Simulation summary

Calculations on A-type Sm2O3 (on the lattice of Nd2O3) with DFT (PBEsol) yield a magnetic moment of 2.00 μB per atom.

Calculations on PtNi3 (Pm-3m) (on the lattice of MnNi3) with DFT (PBEsol) (remark: doubtful) yield a magnetic moment of 0.46 μB per atom. Experiment gives unstrained PtNi3 (Cu3Au type, Pm-3m) a saturation moment per atom of 0.415 μB (0 K, ordered state).